Sr₂PdO₄ (Pbam, #55), (010)-oriented surface, 9.8 Å film | HSE06 | valence band maximum below the vacuum level 4.8 eV
SiO2 (P1), Nb substituting for Si (site 2 of 4), 5% Nb | LDA | cell spin magnetic moment 1 μB
PtNiCu₃ (Imm2, #44), (110)-oriented surface, 8.4 Å film | OFR2 (remark: doubtful: it includes the strain energy of another functional's geometry) | surface energy γ 1.6 J/m^2
CrRu2 (Pnma) | r²SCAN+rVV10 | density of states N(E) averaged over approximately E_F ± 0.4 eV 0.824 states/eV per atom
CaPtGa2 (Cmcm), (010) surface, 15.1 Å film | HSE06 (remark: doubtful: it includes the strain energy of another functional's geometry) | surface energy γ 0.9 J/m^2
In₂Te (P-3m1, #164) | GGA-PBEsol (remark: doubtful) | density of states N(E) averaged over approximately E_F ± 0.4 eV 0.349 states/eV per atom
Mn₂Ni₄Zn₃ (C2/m, #12) | GGA-PBEsol | average volume per atom 12 Å^3/atom
In₂GaP₂Sb (Imm2, #44), (010)-oriented surface, 18.8 Å film | GGA-PBEsol | computed direct band gap 0.602 eV
lithium orthoniobate (I-43m, #217), nickel substitutional on lithium, 1 in 12 | HSE06 (remark: doubtful) | computed widest band gap in the vicinity of the Fermi level 1.830 eV
Mg₂Pd (I4/mcm, #140), (100)-oriented surface, 6.3 Å film | LDA | density of states N(E) averaged over approximately E_F ± 0.2 eV 0.424 states/eV per atom
NbPd₄ (I4/m, #87), (100)-oriented surface, 12.5 Å film | SevenNet-l3i5 (machine-learned potential) | surface energy γ 1.9 J/m^2
Ba₂Ir₂BGe₂ (C2/m, #12), neutral boron monovacancy, 28-atom cell | GGA-PBEsol | density of states N(E) averaged over approximately E_F ± 0.4 eV 0.386 states/eV per atom
MgNi₃ (P6₃/mmc, #194), (0001)-oriented surface, 8.2 Å film | r²SCAN | surface energy γ 1.7 J/m^2
La₂Rh₂Au (Cmmm, #65), (110)-oriented surface, 3.8 Å film | GGA-PBEsol | vacuum work function 2.9 eV
Hf₂IrSi₂, (100) slab, about 8 Å thick (on the ordered crystal's own axes), with Ni for the outermost Ir | HSE06 | density of states N(E) averaged over approximately E_F ± 0.2 eV 0.556 states/eV per atom
sodium borohydride (P4₂/nmc, #137), zinc substitutional on boron, 1 in 8 | AM05 | cell spin magnetic moment 1 μB | max. atomic spin moment m_s 0.160 μB
Pd₂Au₃In₂ (C2/m, #12) | r²SCAN | lattice constant a 8.873 Å | lattice constant b 4.160 Å | cell length c 6.803 Å | theoretical density 13.88 g cm⁻³ | avg. NN distance r_NN 2.806 Å | conventional-cell β 100.1 deg
InSiTe₃, neutral indium monovacancy in a sheet, 30-atom cell | GGA-PBEsol | computed E_LUMO − E_HOMO 0.000 eV
TiV2 (Fd-3m) | r²SCAN+rVV10 | density of states N(E) averaged over approximately E_F ± 0.4 eV 2.230 states/eV per atom
PdAg₅ (Cmmm, #65), (010)-oriented surface, 12.0 Å film | HSE06 | computed energy band gap 0.0 eV
Ag2CuAl2 (Imm2), (010) surface, 3.8 Å film | r²SCAN (remark: doubtful) | density of states N(E) averaged over approximately E_F ± 0.2 eV 0.330 states/eV per atom
Zr3NbTi2Ge4 (Amm2) | WC (remark: doubtful: it includes the strain energy of another functional's geometry) | ΔE_f -0.8 eV atom⁻¹
TaPd2Cu (I4/mmm), (100) surface, 7.7 Å film | LDA | density of states N(E) averaged over approximately E_F ± 0.2 eV 0.773 states/eV per atom
Sc2Ni2Si (C2/c) | MACE-MPA-0 (machine-learned potential) | softest optical mode frequency at q = 0 (negative if unstable) 109.3 cm⁻¹
CaPdBi (F-43m) | MS-PBEl | computed energy band gap 0.0 eV
BeHg₅Te₆ (Cm, #8), (010)-oriented surface, 20.2 Å film | BLYP (remark: doubtful: it includes the strain energy of another functional's geometry) | surface energy γ 0.0 J/m^2
CZTS (P-42c, #112), neutral sulfur-on-tin antisite, 32-atom cell, from the pure elements | r²SCAN | ΔE_f 3.4 eV
Cu₉Sn₂Sb (C2/m, #12), silver substitutional on copper (site 1 of 4), 1 in 36 | HSE12s | density of states N(E) averaged over approximately E_F ± 0.4 eV 0.194 states/eV per atom
TaSnS₄ (P2₁/m, #11) | rVV10 | softest optical mode frequency at q = 0 (negative if unstable) 42.82 cm⁻¹
Ga₃B₂P₃Sb₂ (R3m, #160), aluminum substitutional on gallium (next to 3 P), 16.7% Al | r²SCAN+SOC | density of states N(E) averaged over approximately E_F ± 0.4 eV 0.114 states/eV per atom
Rh4Zn3Sb (I4/mmm) | OFR2 | density of states N(E) averaged over approximately E_F ± 0.4 eV 0.278 states/eV per atom
Nb₅Ga₃ (I4/mcm, #140), (101)-oriented surface, 11.3 Å film | GGA-PBEsol | density of states N(E) averaged over approximately E_F ± 0.2 eV 0.880 states/eV per atom